1. TlPbCeCl6 (P-31c): HSE06 calculated band gap 4.83 eV
2. Rb2Mg3SnAs4 (Cm): HSE06 calculated band gap 0.31 eV
3. NbW2Mo8 (C2/m): r2SCAN calculated band gap 0.00 eV
4. BaLaTi2O6 (P4/mmm): HSE06 calculated band gap 0.00 eV